Simulation summary

Task: estimate the PBEsol result for Ba3Zn4Ga2 intermetallic (space group C2/m).
Answer: density of states within about 0.4 eV of the Fermi level 0.892 states/eV per atom

Task: estimate the vdW-DF3-opt1 result for a (11-20)-oriented film of magnesium platinum gallium germanide Mg4Pt2GaGe (roughly 11 angstroms thick, using the ordered phase's crystallographic axes, outermost magnesium atoms replaced by mercury).
Answer: work function 4.7 eV